Calculated properties

Crystal & Case & Theory & Remark & Incorporation energy of ½Cl2 into the O vacancy (initial charge 0, final charge +1, Fermi energy at the CBM, negative if exothermic) [eV] \\
\hline
Cl occupying the oxygen site in a-Ga2O3 & O site originally coordinated by three Ga atoms at 1.81, 1.89 and 1.90 Å & HSE06 (relaxed in HSE06) & a learned potential made the glass; not checked against measurements; one site in one model; includes a lasting rearrangement of the glass & -0.32 \\